When bis(ethylcyclopentadienyl)ruthenium adsorbed on a full inhibitor layer of aniline (bound by aniline → C6H6N* + ½ H2; 4.0 per nm²), less one molecule per cell, on Ru(0001) + (2×2)-O_hcp at θ = 1/4 (supercell area 1.76 nm², p$_{gas}$ = 10 Pa) is calculated with transition-state theory on rev-vdW-DF2//r²SCAN+rVV10 (remark: not checked against measurements; with estimated vibrations), the common logarithm of the fraction of sites occupied by the intact molecule at equilibrium at 250 °C, disregarding reactions is -9.0.

We ran transition-state theory on rev-vdW-DF2//r²SCAN+rVV10 on SiH3Cl adsorbed on non-crystalline HfO$_{2}$ with 6.7 surface OH groups per square nanometer (supercell area 1.19 nm², p$_{gas}$ = 10 Pa) (remark: not checked against measurements; one patch of a glass that a learned potential made) and found that its common logarithm of the fraction of sites occupied by the intact molecule at equilibrium at 250 °C, disregarding reactions is -8.7.

We ran transition-state theory on r²SCAN+rVV10 on MoOCl4 adsorbed on a full inhibitor layer of aniline (bound by aniline → C6H6N* + ½ H2; 2.7 per nm²), less one molecule per cell, on clean W(110) (supercell area 1.48 nm², p$_{gas}$ = 10 Pa) (remark: not checked against measurements; with estimated vibrations) and found that its common logarithm of the fraction of sites occupied by the intact molecule at equilibrium at 400 °C, disregarding reactions is 0.0.

We ran transition-state theory on optB88-vdW//r²SCAN+rVV10 on tetrakis(dimethylamido)hafnium adsorbed on a full inhibitor layer of octylphosphonic acid (bound by OctPO3H2 → PC8H18O3* + ½ H2; 5.4 per nm²) on clean Cu(111) (supercell area 1.48 nm², p$_{gas}$ = 10 Pa) (remark: not checked against measurements; with estimated vibrations) and found that its common logarithm of the fraction of sites occupied by the intact molecule at equilibrium at 250 °C, disregarding reactions is -8.9.

When H2 adsorbed on AlN(0001), with NH2 on three in four of the top Al atoms and NH3 on the rest, carrying the product of N-H* + Ru(EtCp)(dmpd) → N-Ru(EtCp)* + Hdmpd (supercell area 1.00 nm², p$_{gas}$ = 10 Pa) is calculated with transition-state theory on rev-vdW-DF2//r²SCAN+rVV10 (remark: not checked against measurements; the polar slab has an unscreened field; the precursor's own reaction is doubtful), the common logarithm of the fraction of sites occupied by the intact molecule at equilibrium at 250 °C, disregarding reactions is -6.4.

When bis(cyclopentadienyl)dihydridomolybdenum adsorbed on a full inhibitor layer of acetic acid (bound by AcOH + NH2* → C2H3O2* + NH3; 4.3 per nm²) on a-Si$_{3}$N$_{4}$ with 4.3 NH$_{2}$/nm² and 4.3 NH/nm² (supercell area 1.16 nm², p$_{gas}$ = 10 Pa) is calculated with transition-state theory on HSE06-D3(BJ)//r²SCAN+rVV10 (remark: not checked against measurements; one patch of a glass that a learned potential made; the slab has a lower form; with estimated vibrations), the common logarithm of the fraction of sites occupied by the intact molecule at equilibrium at 250 °C, disregarding reactions is -5.2.

We ran transition-state theory on optB88-vdW//r²SCAN+rVV10 on hydridodimethylaluminium adsorbed on a full inhibitor layer of (dimethylamino)trimethylsilane (bound by SiMe3(NMe2) + H* → SiC3H9* + C2H7N; 0.7 per nm²) on amorphous SiO$_{2}$ with a methylated surface, used as a model of SiOCH, having 2.8 Si-CH$_{3}$ and 1.4 OH per square nanometer (supercell area 1.45 nm², p$_{gas}$ = 10 Pa) (remark: not checked against measurements; one patch of a glass that a learned potential made; the slab may have a lower form; with estimated vibrations) and found that its common logarithm of the fraction of sites occupied by the intact molecule at equilibrium at 250 °C, disregarding reactions is -6.2.

We ran transition-state theory on HSE06-D3(BJ)//r²SCAN+rVV10 on MoF6 adsorbed on Si0.5Ge0.5(100)-(2×1), with one H on each dimer atom (1.22 nm² cell, gas at 10 Pa) (remark: not checked against measurements; an electron probably moves on adsorption; its electronic state is in doubt; one random arrangement of the alloy) and found that its common logarithm of the fraction of sites occupied by the intact molecule at equilibrium at 250 °C, disregarding reactions is -5.9.

We ran transition-state theory on ωB97M-V//r²SCAN+rVV10 on MoO2Cl2 adsorbed on hydroxylated rutile SnO$_{2}$(110) carrying 4.7 terminal OH per nm² and 4.7 bridging OH per nm² (supercell area 1.29 nm², p$_{gas}$ = 10 Pa) (remark: not checked against measurements; sensitive to the slab's thickness) and found that its common logarithm of the fraction of sites occupied by the intact molecule at equilibrium at 250 °C, disregarding reactions is -3.9.

When tricarbonyl(trimethylenemethane)ruthenium adsorbed on Si(100)-(2×1), with one NH2 and one H on each dimer, and every NH2 on the same side of the row (1.18 nm² cell, gas at 10 Pa) is calculated with transition-state theory on ωB97M-V//r²SCAN+rVV10 (remark: not checked against measurements), the common logarithm of the fraction of sites occupied by the intact molecule at equilibrium at 250 °C, disregarding reactions is -8.7.

When tricarbonyl(trimethylenemethane)ruthenium adsorbed on a full inhibitor layer of aniline (bound by aniline + OH* → C6H6N* + H2O; 3.3 per nm²) on hydroxylated hexagonal La2O3(0001), with 10.0 OH per nm² (1.20 nm² cell, gas at 10 Pa) is calculated with transition-state theory on optB88-vdW//r²SCAN+rVV10 (remark: not checked against measurements; the slab has a lower form; the surface has many forms, and lower ones may exist; with estimated vibrations), the common logarithm of the fraction of sites occupied by the intact molecule at equilibrium at 250 °C, disregarding reactions is -5.6.

We ran transition-state theory on HSE06-D3(BJ)//r²SCAN+rVV10 on tricarbonyl(trimethylenemethane)ruthenium adsorbed on a full inhibitor layer of aniline (bound by aniline → aniline*; 0.9 per nm²) on Al$_{2}$O$_{3}$ (amorphous, 7.2 surface F per nm²) (supercell area 1.11 nm², p$_{gas}$ = 10 Pa) (remark: not checked against measurements; one patch of a glass that a learned potential made; the slab has a lower form; with estimated vibrations) and found that its common logarithm of the fraction of sites occupied by the intact molecule at equilibrium at 250 °C, disregarding reactions is -7.4.

We ran transition-state theory on rev-vdW-DF2//r²SCAN+rVV10 on tricarbonyl(trimethylenemethane)ruthenium adsorbed on a full inhibitor layer of 3-hexyne (bound by hexyne → C6H10*; 0.6 per nm²) on disordered RuO$_{2}$ layer on Ru(0001), with 3.8 OH per nm² (a model of ruthenium's native oxide) (supercell area 1.57 nm², p$_{gas}$ = 10 Pa) (remark: not checked against measurements; its electronic state is in doubt; one patch of a glass that a learned potential made; with estimated vibrations) and found that its common logarithm of the fraction of sites occupied by the intact molecule at equilibrium at 250 °C, disregarding reactions is -7.0.

We ran transition-state theory on optB88-vdW//r²SCAN+rVV10 on GaCl3 adsorbed on a full inhibitor layer of aniline (bound by aniline → C6H6N* + ½ H2; 4.5 per nm²), less one molecule per cell, on TiN(100) (clean surface) (supercell area 1.78 nm², p$_{gas}$ = 10 Pa) (remark: not checked against measurements; with estimated vibrations) and found that its common logarithm of the fraction of sites occupied by the intact molecule at equilibrium at 250 °C, disregarding reactions is 0.0.

We ran transition-state theory on r²SCAN+rVV10 on H2O adsorbed on a full inhibitor layer of (dimethylamino)trimethylsilane (bound by SiMe3(NMe2) + H* → SiC3H9* + C2H7N; 2.8 per nm²) on (0001) surface of wurtzite CoO bearing 5.7 bridging OH groups per square nanometre, representing cobalt native oxide (supercell area 1.40 nm², p$_{gas}$ = 10 Pa) (remark: this method missed its lab check on layers' densities and losses; includes a rearrangement of the surface) and found that its common logarithm of the fraction of sites occupied by the intact molecule at equilibrium at 250 °C, disregarding reactions is -7.7.

We ran transition-state theory on r²SCAN+rVV10 on tetrakis(ethylmethylamido)hafnium adsorbed on wurtzite ZnO(0001) surface hydroxylated with 5.6 OH/nm² at bridging sites (supercell area 1.08 nm², p$_{gas}$ = 10 Pa) (remark: not checked against measurements; includes a rearrangement of the surface; the polar slab has an unscreened field) and found that its common logarithm of the fraction of sites occupied by the intact molecule at equilibrium at 250 °C, disregarding reactions is 0.0.

When bis(ethylcyclopentadienyl)ruthenium adsorbed on a full inhibitor layer of aniline (bound by aniline → C6H6N* + ½ H2; 4.3 per nm²) on NiAl(110) (clean surface) (supercell area 0.92 nm², p$_{gas}$ = 10 Pa) is calculated with transition-state theory on optB88-vdW//r²SCAN+rVV10 (remark: not checked against measurements; with estimated vibrations), the common logarithm of the fraction of sites occupied by the intact molecule at equilibrium at 250 °C, disregarding reactions is -5.4.

When bis(ethylcyclopentadienyl)ruthenium adsorbed on a full inhibitor layer of butanethiol (bound by BuSH → C4H9S* + H*; 2.5 per nm²), less one molecule per cell, on bare TiC(100) (1.21 nm² cell, gas at 10 Pa) is calculated with transition-state theory on optB88-vdW//r²SCAN+rVV10 (remark: not checked against measurements; with estimated vibrations), the common logarithm of the fraction of sites occupied by the intact molecule at equilibrium at 250 °C, disregarding reactions is -1.7.

When MoF6 adsorbed on Ge(100) (2×1) reconstructed surface with every dimer atom capped by one H (supercell area 1.28 nm², p$_{gas}$ = 10 Pa) is calculated with transition-state theory on HSE06-D3(BJ)//r²SCAN+rVV10 (remark: not checked against measurements; an electron probably moves on adsorption; its electronic state is in doubt), the common logarithm of the fraction of sites occupied by the intact molecule at equilibrium at 250 °C, disregarding reactions is -4.8.

When MoO2Cl2 adsorbed on a full inhibitor layer of (dimethylamino)trimethylsilane (bound by SiMe3(NMe2) → SiC5H14N* + ½ H2; 0.9 per nm²) on adsorbate-free (010) face of NiSi (Miller indices referred to the Pnma cell with b shortest) (supercell area 1.13 nm², p$_{gas}$ = 10 Pa) is calculated with transition-state theory on optB88-vdW//r²SCAN+rVV10 (remark: not checked against measurements; the slab has a lower form; with estimated vibrations), the common logarithm of the fraction of sites occupied by the intact molecule at equilibrium at 400 °C, disregarding reactions is 0.0.

We ran transition-state theory on rev-vdW-DF2//r²SCAN+rVV10 on (2,4-dimethylpentadienyl)(ethylcyclopentadienyl)ruthenium adsorbed on clean Pt(111) (supercell area 1.07 nm², p$_{gas}$ = 10 Pa) (remark: this method missed its lab check on desorption; its electronic state is in doubt; the adsorbed molecule has a nearly broken bond) and found that its common logarithm of the fraction of sites occupied by the intact molecule at equilibrium at 250 °C, disregarding reactions is 0.0.

We ran transition-state theory on HSE06-D3(BJ)//r²SCAN+rVV10 on H2 adsorbed on Cu2O(100) with 5.6 bridging OH per nm² (a model of copper's native oxide), carrying the product of O-H* + Ru(EtCp)(dmpd) → O-Ru(EtCp)* + Hdmpd (1.43 nm² cell, gas at 10 Pa) (remark: not checked against measurements; its electronic state is in doubt; the precursor's own reaction is doubtful) and found that its common logarithm of the fraction of sites occupied by the intact molecule at equilibrium at 250 °C, disregarding reactions is -7.6.

We ran transition-state theory on optB88-vdW//r²SCAN+rVV10 on (cyclopentadienyl)tris(dimethylamido)hafnium adsorbed on 0.50 ML O/Mo(110) in the (2×1) phase (3-fold hollow sites) (supercell area 1.12 nm², p$_{gas}$ = 10 Pa) (remark: not checked against measurements; crowded by its periodic images) and found that its common logarithm of the fraction of sites occupied by the intact molecule at equilibrium at 250 °C, disregarding reactions is -3.8.

When MoCl5 adsorbed on a full inhibitor layer of trimethoxy(propyl)silane (bound by Si(nPr)(OMe)3 + H* → SiC5H13O2* + CH4O; 2.0 per nm²), less one molecule per cell, on a-WO$_{3}$ with 4.1 OH/nm² (W native oxide model) (supercell area 1.46 nm², p$_{gas}$ = 10 Pa) is calculated with transition-state theory on r²SCAN+rVV10 (remark: not checked against measurements; one patch of a glass that a learned potential made; with estimated vibrations), the common logarithm of the fraction of sites occupied by the intact molecule at equilibrium at 400 °C, disregarding reactions is -6.9.